First-principles data

Calculations on the (130) face of BaPtIn2 (Cmcm) with r2SCAN yield a surface formation energy of 0.68 J m⁻².